LiAgTe [I4̄c2, no. 120] (NSP calculation) was studied in r2SCAN+rVV10, where its theoretical density equals 6.11 g cm⁻³ and its E_coh per atom equals 3.03 eV/atom.
Within r2SCAN, ordered Sn₀.₈Si₀.₂ [P3̄, no. 147] is found to have a theoretical density of 5.23 g cm⁻³, an E_coh per atom of 3.47 eV/atom and an electronic DOS g(EF) of 0.083 per eV per atom.
ReCN [P6̄m2, no. 187] was studied in r2SCAN, where its theoretical density equals 12.49 g cm⁻³ and its E_hull (compound itself excluded from the hull) equals 188 meV atom⁻¹.
Within r2SCAN+rVV10, ordered Mg₀.₈Hg₀.₂O [P6₃/mmc, no. 194] is found to have a theoretical density of 5.87 g cm⁻³, an E_hull (compound itself excluded from the hull) of 130 meV atom⁻¹ and an E_coh per atom of 4.61 eV/atom.
Within r2SCAN+rVV10, HfTiSbSe6 [C2/m] is found to have a theoretical density of 6.06 g cm⁻³, an E_hull (compound itself excluded from the hull) of 51 meV atom⁻¹ and an E_coh per atom of 4.38 eV/atom.
ZnBeTe₂ [P4̄m2, no. 115] was studied in r2SCAN+rVV10, where its theoretical density equals 5.43 g cm⁻³, its E_hull (compound itself excluded from the hull) equals 20 meV atom⁻¹ and its E_coh per atom equals 3.12 eV/atom.
Within r2SCAN, Dy₂PdGeO₆ [Imma, no. 74] is found to have a theoretical density of 8.05 g cm⁻³ and an E_hull (compound itself excluded from the hull) of 89 meV atom⁻¹.
GeS₃ [C2, no. 5] was studied in r2SCAN+rVV10, where its theoretical density equals 2.89 g cm⁻³, its E_hull (compound itself excluded from the hull) equals 20 meV atom⁻¹ and its E_coh per atom equals 3.60 eV/atom. Experiment gives GeS3 (amorphous) a density of 2.5 g/cm³.
Fe₄Ge₃ [Cmcm, no. 63] was studied in r2SCAN, where its theoretical density equals 7.45 g cm⁻³, its E_hull (compound itself excluded from the hull) equals 93 meV atom⁻¹, its E_coh per atom equals 4.29 eV/atom and its electronic DOS g(EF) equals 0.49 per eV per atom.
Within r2SCAN, Ga₈C [C2/m, no. 12] is found to have a theoretical density of 5.72 g cm⁻³, an E_hull (compound itself excluded from the hull) of 146 meV atom⁻¹, an E_coh per atom of 3.22 eV/atom and an electronic DOS g(EF) of 0.20 per eV per atom.
Within r2SCAN+rVV10, AsTeF [P4/nmm, no. 129] is found to have a theoretical density of 5.09 g cm⁻³, an E_hull (compound itself excluded from the hull) of 216 meV atom⁻¹, an E_coh per atom of 2.96 eV/atom and an electronic DOS g(EF) of 0.07 per eV per atom.
Within r2SCAN, ilmenite-type MgSiO₃ is found to have a theoretical density of 3.81 g cm⁻³, an E_hull (compound itself excluded from the hull) of 111 meV atom⁻¹ and an E_coh per atom of 5.92 eV/atom. As measured, it has a density of 3.8 g/cm³ (ilmenite, 298 K).
Within r2SCAN+rVV10, ZnS [P42/mnm] is found to have a theoretical density of 3.98 g cm⁻³ and an E_coh per atom of 3.29 eV/atom. Measurements on ZnS (phase not stated) find a density of 4.09 g/cm³ (298 K, CVD) and a cohesive energy of 3.16 eV per atom.
HfMnZn₂ [P6₃mc, no. 186] was studied in r2SCAN, where its theoretical density equals 9.61 g cm⁻³, its E_hull (compound itself excluded from the hull) equals -3 meV atom⁻¹, its E_coh per atom equals 3.36 eV/atom and its electronic DOS g(EF) equals 0.42 per eV per atom.
Within r2SCAN+rVV10, TaWS4 [Pmma] (no spin) is found to have a theoretical density of 7.24 g cm⁻³, an E_coh per atom of 5.89 eV/atom and an electronic DOS g(EF) of 0.349 per eV per atom.
rock-salt CrTe was studied in r2SCAN+rVV10, where its theoretical density equals 6.43 g cm⁻³, its E_coh per atom equals 3.48 eV/atom and its electronic DOS g(EF) equals 0.364 per eV per atom.
bcc Sn (NSP calculation) was studied in r2SCAN+rVV10, where its theoretical density equals 7.48 g cm⁻³, its E_coh per atom equals 3.28 eV/atom and its electronic DOS g(EF) equals 0.543 per eV per atom. When Sn (I41/amd) is measured, the cohesive energy is 302.1 kJ/mol (atomization enthalpy at 298 K). When Sn (β, I41/amd) is measured, the density is 7298.4 kg/m³ (288 K).
Within r2SCAN, Co₃NiCu₆ [R3̄m, no. 166] is found to have a theoretical density of 9.20 g cm⁻³, an E_hull (compound itself excluded from the hull) of 19 meV atom⁻¹, an E_coh per atom of 4.21 eV/atom and an electronic DOS g(EF) of 0.53 per eV per atom.
Within r2SCAN+rVV10, Bi₂ZnZrO₆ [P3̄m1, no. 164] is found to have a theoretical density of 6.69 g cm⁻³, an E_hull (compound itself excluded from the hull) of 240 meV atom⁻¹ and an E_coh per atom of 4.89 eV/atom.
MoAl2 [Immm] was studied in r2SCAN, where its theoretical density equals 5.51 g cm⁻³, its E_coh per atom equals 4.45 eV/atom and its electronic DOS g(EF) equals 0.613 per eV per atom.
Within r2SCAN, YCoNi₄ [F4̄3m, no. 216] is found to have a theoretical density of 8.02 g cm⁻³, an E_hull (compound itself excluded from the hull) of 123 meV atom⁻¹, an E_coh per atom of 4.72 eV/atom and an electronic DOS g(EF) of 0.77 per eV per atom.
HfFe₃Ag₂As₄ [P4mm, no. 99] was studied in r2SCAN+rVV10, where its theoretical density equals 8.79 g cm⁻³, its E_hull (compound itself excluded from the hull) equals 93 meV atom⁻¹, its E_coh per atom equals 4.23 eV/atom and its electronic DOS g(EF) equals 0.41 per eV per atom.
CoRuSi₂ [P2₁, no. 4] was studied in r2SCAN, where its theoretical density equals 7.47 g cm⁻³, its E_hull (compound itself excluded from the hull) equals 15 meV atom⁻¹ and its E_coh per atom equals 5.64 eV/atom.
NiScRhO5 [Pbam] was studied in r2SCAN+U, where its theoretical density equals 5.72 g cm⁻³, its E_hull (compound itself excluded from the hull) equals 115 meV atom⁻¹ and its electronic DOS g(EF) equals 0.16 per eV per atom.